rev-vdW-DF2//PBE0-D3(BJ) run on the gas-phase reaction SiH3N(C(CH3)(NCH3))(CH3) → HMe-amd + SiH2, HMe-amd: N,N'-dimethylacetamidine (remark: the same calculation in ωB97M-V missed its lab check on main-group barriers; the saddle lies below the separated products) finished: transition-state enthalpy relative to reactants at 298 K, one step = 114.7 kJ mol⁻¹
r2SCAN-D4//ωB97X-D3(BJ) run on protonolysis reaction NbF5(g) + CH3OH(g) → Nb(CH3O)F4(g) + HF(g) (remark: the same calculation in ωB97M-V missed its lab check on activation energies; the saddle lies below the separated products) finished: activation enthalpy ΔH‡ at 298 K for the singlet pathway from isolated reactants = -12.3 kJ mol⁻¹
ωB97M(2)//PBE0-D3(BJ) run on gas-phase reaction GeMe3(OEt) → GeMe3(OH) + C2H4 (remark: not checked against measurements) finished: HTS − H_reactants at 298 K, single step = 264.7 kJ mol⁻¹
PBE0-D3(BJ)//ωB97X-D3(BJ) run on the gas-phase reaction MoO2Br2 + Si(OH)(OSiH3)3 → MoO2(OSi(OSiH3)3)Br + HBr, second reactant: a molecular model of a lone silanol; surface modeled: silica (remark: not checked against measurements) finished: activation enthalpy ΔH‡ at 298 K for the singlet pathway from isolated reactants = 24.4 kJ mol⁻¹
r2SCAN-D4//ωB97X-D3(BJ) run on the gas-phase ligand exchange MoO2I2 + SiH2Cl2 → MoH(O)2I + SiHCl2I (remark: not checked against measurements) finished: activation enthalpy ΔH‡ at 298 K for the singlet pathway from isolated reactants = 109.0 kJ mol⁻¹
PBE0-D3(BJ) run on gas-phase reaction Al(CH3CH(CH2)CH3)2(CH2CHCH2) → AlH(CH3CH(CH2)CH3)(CH2CHCH2) + CH3C(CH2)CH3 (remark: the same calculation in ωB97M-V missed its lab check on main-group barriers; the saddle lies below the separated products; a bond opens before this saddle, over an unknown barrier) finished: transition-state enthalpy relative to reactants at 298 K, one step = 109.1 kJ mol⁻¹, activation entropy of an individual reaction step at 298 K and 1 bar = 0 J/(mol K)
ωB97M-V run on gas-phase reaction PH2Cl → PH + HCl (remark: not checked against measurements; the products need a change of spin) finished: HTS − H_reactants at 298 K, single step = 285.7 kJ mol⁻¹, one-step free-energy barrier, ΔG‡, at T = 298 K and p = 1 bar = 281 kJ mol⁻¹, one-step free-energy barrier, ΔG‡, at T = 500 K and p = 1 bar = 277 kJ mol⁻¹, one-step free-energy barrier, ΔG‡, at T = 700 K and p = 1 bar = 274 kJ mol⁻¹, one-step entropy change on activation at 298 K and 1 bar = 17 J/(mol K)
PBE0-D3(BJ) run on gas-phase reaction Ta(nBu)Cl4 → TaHCl4 + C4H8, C4H8: 1-butene (remark: not checked against measurements; the saddle lies below the separated products) finished: HTS − H_reactants at 298 K, single step = 92.0 kJ mol⁻¹, one-step entropy change on activation at 298 K and 1 bar = -12 J/(mol K)
PBE0-D3(BJ) run on gas-phase reaction AlEt2Cl + H2O → AlEtCl(OH) + C2H6 (remark: not checked against measurements; the reactants first form a complex; the barrier from the reactants' complex may be much higher) finished: enthalpy of activation at 298 K (one step, relative to separated reactants) = -23.7 kJ mol⁻¹, ΔS_act at 298 K, 1 bar (one step, reactants at infinite separation) = -155 J/(mol K)
ωB97M(2)//PBE0-D3(BJ) run on the gas-phase reaction RuCl3 + H2 → RuHCl2 + HCl (remark: not checked against measurements; oxidative addition wasn't searched) finished: enthalpy of activation at 298 K (one step, relative to separated reactants) = 57.0 kJ mol⁻¹
PBE0-D3(BJ)//ωB97X-D3(BJ) run on the gas-phase protolysis GeH4 + CH3OH → GeH3OCH3 + H2 (remark: the same calculation in ωB97M-V missed its lab check on activation energies) finished: activation enthalpy ΔH‡ at 298 K for the singlet pathway from isolated reactants = 165.1 kJ mol⁻¹
ωB97M(2)//PBE0-D3(BJ) run on the gas-phase reaction WHF4 → WF3 + HF (remark: not checked against measurements; the saddle lies below the separated products; the products need a change of spin) finished: HTS − H_reactants at 298 K, single step = 193.5 kJ mol⁻¹
ωB97M-V//PBE0-D3(BJ) run on gas-phase reaction Al(Me-amd)(CH3)2 → Al(CH3NC(CH2)NCH3)(CH3) + CH4, Me-amd: N,N'-dimethylacetamidinate (remark: this method missed its lab check on main-group barriers) finished: transition-state enthalpy relative to reactants at 298 K, one step = 252.4 kJ mol⁻¹
CCSD(T)//PBE0-D3(BJ) run on gas-phase reaction ZrCp2Cl2 + HF → ZrCpFCl2 + CpH (remark: not checked against measurements; the barrier from the reactants' complex may be much higher) finished: enthalpy of activation at 298 K (one step, relative to separated reactants) = 101.5 kJ mol⁻¹
PBE0-D3(BJ) run on gas-phase reaction Zn(iPr-amd)(C2H5) → ZnH(iPr-amd) + C2H4, iPr-amd: N,N'-diisopropylacetamidinate (remark: the same calculation in ωB97M-V missed its lab check on main-group barriers) finished: transition-state enthalpy relative to reactants at 298 K, one step = 187.1 kJ mol⁻¹, activation entropy of an individual reaction step at 298 K and 1 bar = -16 J/(mol K)
PBE0-D3(BJ) run on the gas-phase reaction Nb(NMe2)5 → NbH(NMe2)4 + MeN=CH2 (remark: not checked against measurements; the saddle lies below the separated products) finished: HTS − H_reactants at 298 K, single step = 156.5 kJ mol⁻¹, one-step entropy change on activation at 298 K and 1 bar = 4 J/(mol K)
CCSD(T)//PBE0-D3(BJ) run on the gas-phase reaction CrCp2 + H2O → CrCp(OH) + CpH (remark: not checked against measurements; a ground state's spin is unsure; the program warned about an electronic state; the products need a change of spin; the barrier from the reactants' complex may be much higher) finished: enthalpy of activation at 298 K (one step, relative to separated reactants) = 91.4 kJ mol⁻¹
PBE0-D3(BJ) run on gas-phase reaction SiCl3(NHtBu) → SiCl3(NH2) + Me2C=CH2 (remark: not checked against measurements) finished: HTS − H_reactants at 298 K, single step = 260.7 kJ mol⁻¹, one-step entropy change on activation at 298 K and 1 bar = 14 J/(mol K)
PBE0-D3(BJ)//ωB97X-D3(BJ) run on GeCl3 + HCl abstraction channel of the gas-phase H + GeCl4 reaction (remark: the same calculation in ωB97M-V missed its lab check on activation energies) finished: activation enthalpy ΔH‡ at 298 K for the doublet pathway from isolated reactants = 24.3 kJ mol⁻¹
PBE0-D3(BJ) run on gas-phase reaction BCl2(NMe2) → BHCl2 + MeN=CH2 (remark: not checked against measurements) finished: HTS − H_reactants at 298 K, single step = 267.2 kJ mol⁻¹, one-step entropy change on activation at 298 K and 1 bar = 3 J/(mol K)
PBE0-D3(BJ)//ωB97X-D3(BJ) run on gas-phase reaction between WOF4 and SiH4 yielding the addition product WH(SiH3O)F4 (remark: not checked against measurements) finished: activation enthalpy ΔH‡ at 298 K for the singlet pathway from isolated reactants = 100.3 kJ mol⁻¹
PBE0-D3(BJ)//ωB97X-D3(BJ) run on gas-phase ligand exchange Ru(C2H5)Cp(CO)2 + AlCl3 → RuCpCl(CO)2 + Al(C2H5)Cl2 (remark: not checked against measurements; the saddle lies below the separated products) finished: activation enthalpy ΔH‡ at 298 K for the singlet pathway from isolated reactants = 32.4 kJ mol⁻¹
PW6B95-D3(BJ)//ωB97X-D3(BJ) run on gas-phase conversion of WCl5 to W(SiHCl2)Cl4 via silylation by SiH2Cl2 with release of HCl (remark: not checked against measurements; strong spin-orbit coupling is left out) finished: activation enthalpy ΔH‡ at 298 K for the doublet pathway from isolated reactants = 116.4 kJ mol⁻¹
PW6B95-D3(BJ)//ωB97X-D3(BJ) run on gas-phase silylation TiCpCl3 + SiH4 → Ti(SiH3)CpCl2 + HCl (remark: not checked against measurements) finished: activation enthalpy ΔH‡ at 298 K for the singlet pathway from isolated reactants = 176.7 kJ mol⁻¹
CCSD(T)//PBE0-D3(BJ) run on gas-phase reaction GeH3F → GeH2 + HF (remark: not checked against measurements) finished: HTS − H_reactants at 298 K, single step = 258.2 kJ mol⁻¹
ωB97M(2)//PBE0-D3(BJ) run on gas-phase reaction GeMe3(nBu) → GeHMe3 + C4H8, C4H8: 1-butene (remark: not checked against measurements) finished: HTS − H_reactants at 298 K, single step = 382.9 kJ mol⁻¹
ωB97M(2)//PBE0-D3(BJ) run on gas-phase reaction ZnCl(NHMe) → ZnHCl + HN=CH2 (remark: not checked against measurements) finished: HTS − H_reactants at 298 K, single step = 186.9 kJ mol⁻¹
r2SCAN-D4//ωB97X-D3(BJ) run on gas-phase reaction Al(CH3)3 + cyclo[NHSiH2NHSiH2] → Al(NHSiH2NHSiH2CH3)(CH3)2, second reactant: a molecular model of a silazane ring of two Si; surface modeled: silicon nitride (remark: not checked against measurements; a structure keeps a stray imaginary mode) finished: activation enthalpy ΔH‡ at 298 K for the singlet pathway from isolated reactants = -40.4 kJ mol⁻¹
CCSD(T)//PBE0-D3(BJ) run on the gas-phase reaction Si(NiPr2)(OMe)3 → Si(NHiPr)(OMe)3 + propene (remark: not checked against measurements) finished: HTS − H_reactants at 298 K, single step = 291.0 kJ mol⁻¹
ωB97M-V//ωB97X-D3(BJ) run on abstraction Al(CH3)2Cl(g) + CH3(g) → Al(CH2)(CH3)Cl(g) + CH4(g) (remark: this method missed its lab check on activation energies) finished: activation enthalpy ΔH‡ at 298 K for the doublet pathway from isolated reactants = 46.8 kJ mol⁻¹
optB88-vdW//PBE0-D3(BJ) run on gas-phase reaction CH2CHI → C2H2 + HI (remark: the same calculation in ωB97M-V missed its lab check on main-group barriers) finished: transition-state enthalpy relative to reactants at 298 K, one step = 232.1 kJ mol⁻¹
ωB97M-V//ωB97X-D3(BJ) run on the gas-phase oxidative addition W(CO)5 + SiH2Cl2 → WH(SiHCl2)(CO)5 (remark: this method missed its lab check on activation energies) finished: activation enthalpy ΔH‡ at 298 K for the singlet pathway from isolated reactants = -25.4 kJ mol⁻¹